DFT results

| formula | space group | functional | result |
|---|---|---|---|
| VTl2F4 | I4/mmm | r²SCAN+U | maximum on-site magnetic moment 2.25 Bohr magnetons; net magnetization 0.00 T; energy gain of the FM state over the most stable alternative spin configuration -19 meV per magnetic atom |
| CoFe3Sc2 | P6_3/mmc | r2SCAN | maximum on-site magnetic moment 2.64 Bohr magnetons; net magnetization 0.92 T; absolute value of the spin polarization at EF 7 %; energy gain of the FM state over the most stable alternative spin configuration 147 meV per magnetic atom |